According to harmonic transition-state theory on optB88-vdW//rev-vdW-DF2, the dissociation of adsorbed CH3C(O)O into adsorbed CH2C(O)O and H on O-precovered Ir(111) (9.7 O atoms per nm²) (1.03 nm² cell) (remark: the same calculation in rev-vdW-DF2 missed its lab check on clean surfaces' barriers; the layer rearranges into a higher form than its reference, and a lower one may exist; the barrier may be too high, as the path starts above the reactants' lowest state; the search may have missed a lower arrangement of the layer) has a log10(k_f/s⁻¹) at 200 °C of -8.2, a log10(k_f/s⁻¹) at 300 °C of -4.8, a log10(k_f/s⁻¹) at 400 °C of -2.3 and a log10 of the reverse rate constant in s⁻¹ at 300 °C, per site at unit coverages of 8.0. At the B2GP-PLYP-D3(BJ)//ωB97X-D3(BJ) level, the gas-phase dissociative ionization e⁻ + Au(PH3) → Au + PH3⁺ + 2 e⁻ (remark: not checked against measurements) shows a reaction threshold energy from thermochemistry at 0 K of 10.60 eV.